First-principles data

Task: estimate the r2SCAN result for LiHoO2 (P21/c) (remark: 4f levels left out).
Answer: ∂Eg/∂p 57.9 meV/GPa, calculated dE_g/d ln V -6.32 eV, calculated direct-gap volume deformation potential aV -6.24 eV and bulk modulus under hydrostatic loading 109 GPa

Q: What does r2SCAN give for AuCaGa6 (P4/mmm)?
A: The ΔHf is -0.3 eV per atom.